Computed values

crystal, space group, method, result
F6 Hf1 V1, Fm-3m, r²SCAN+U, C11 224 GPa; C12 12.9 GPa; C44 13.5 GPa
Cu4 Mg1 Zn2, I4/mmm, r2SCAN, C11 149 GPa; C12 115 GPa; C13 72.1 GPa; C33 202 GPa; C44 25.3 GPa; C66 64.0 GPa
Cu3 F6 Ni1, P-1, r²SCAN+U, C24 4.2 GPa; C25 12.1 GPa; C26 6.4 GPa; C34 -0.3 GPa; C35 12.6 GPa; C36 8.7 GPa
Na2PtO3, Fddd, r2SCAN, C11 172 GPa; C12 61.0 GPa; C13 93.2 GPa; C22 231 GPa; C23 51.6 GPa; C33 230 GPa
Cs1 Hg1, P-1, r2SCAN, C11 10.9 GPa; C12 4.7 GPa; C13 5.6 GPa; C22 11.0 GPa; C23 5.7 GPa; C33 13.2 GPa
MgSb2F12, C2, r²SCAN+rVV10, C44 11.0 GPa; C55 18.4 GPa; C66 23.2 GPa; C15 2.4 GPa; C25 -2.6 GPa; C35 0.8 GPa
BaMnNiP2, I-4m2, r2SCAN, C11 135 GPa; C12 21.9 GPa; C13 49.4 GPa; C33 101 GPa; C44 39.8 GPa; C66 39.4 GPa
EuAl3(BO3)4, C2, r2SCAN, C46 -3.4 GPa